With a mean-field microkinetic model on rev-vdW-DF2 (worse than guessing on published processes), we obtain for W growth on W(110) by thermal ALD, half-cycle A: WOF4, half-cycle B: CH3CH(CH3)OH (doses: 10 Pa for 2 s then 100 Pa for 10 s, with 5 s purges) (remark: this model missed its lab check; saturation is unsure, as dense layers rebuild the surface; no growth of W; that may be false, as this functional puts deposition too far uphill) a net W growth per cycle at 100 °C of 0.00 atoms/nm², a net W growth per cycle at 300 °C of 0.00 atoms/nm² and a net W growth per cycle at 400 °C of 0.00 atoms/nm².